First-principles data

Zr5AlSn3 [P63/mcm, No. 193] / r²SCAN / negative of the reaction energy for F2 uptake: 9.81 eV per molecule / gravimetric F2 uptake in the first step: 18.1 %
Zr5GeSb3 [P63/mcm, No. 193] / r²SCAN / negative of the reaction energy for F2 uptake: 9.43 eV per molecule / gravimetric F2 uptake in the first step: 19.8 %
MnFeCoNi [F-43m] / r²SCAN (remark: the crystal is unstable) / negative of the reaction energy for F2 uptake: 8.57 eV per molecule